DFT results

According to r²SCAN on r²SCAN+rVV10 geometries, a surface O atom (bonded to 3 La, and to C of the adsorbate; 0.3 Å below the adsorbate-free surface's top heavy atom) beside intact adsorbed acetylacetone (enol) on hydroxylated hexagonal La2O3(0001), with 10.0 OH per nm² (coverage 0.83 per nm²) (remark: one of several forms of this termination; the surface is metastable, as it has a lower form; at best metastable, as a reacted form is lower; a bond of the surface opens; a little less sure, as it converged slowly) has a Bader charge on O in the core-hole state, including the charge of the hole of -0.77 e.